Compound & Space group & System & Theory & Result \\
\hline
VMnAl2 & F-43m & - & DFT-PBEsol & wavenumber of the lowest-lying optical phonon at the Brillouin zone centre (negative if imaginary) 211.0 cm⁻¹ \\
CrMoSi$_3$C$_5$ & R3m, #160 & - & DFT-PBEsol & wavenumber of the lowest-lying optical phonon at the Brillouin zone centre (negative if imaginary) 87.54 cm⁻¹ \\
LaCuAl$_2$Ga & I4mm, #107 & - & MACE-MPA-0 (machine-learned potential) & wavenumber of the lowest-lying optical phonon at the Brillouin zone centre (negative if imaginary) 99.26 cm⁻¹ \\
Ag2BiGaO4 & P-3m1 & - & DFT-PBEsol & wavenumber of the lowest-lying optical phonon at the Brillouin zone centre (negative if imaginary) 24.37 cm⁻¹ \\
VPbO2 & R-3m & - & DFT-PBEsol & wavenumber of the lowest-lying optical phonon at the Brillouin zone centre (negative if imaginary) 33.46 cm⁻¹ \\
Pd2Si & Fm-3m & - & MACE-MPA-0 (machine-learned potential) & wavenumber of the lowest-lying optical phonon at the Brillouin zone centre (negative if imaginary) 174.4 cm⁻¹ \\
Si3CSn2 & Imm2 & -0.75% biaxial strain in the (100) plane & DFT (r2SCAN) & wavenumber of the lowest-lying optical phonon at the Brillouin zone centre (negative if imaginary) 65.15 cm⁻¹ \\
Ba3BPO3 & P63/mmc & - & DFT (r2SCAN) & wavenumber of the lowest-lying optical phonon at the Brillouin zone centre (negative if imaginary) 47.21 cm⁻¹; mean κ$_{lat}$ (T = 300 K) 1.722 W/m-K; κ$_{lat}$ ⊥ c at 300 K 1.800 W/m-K \\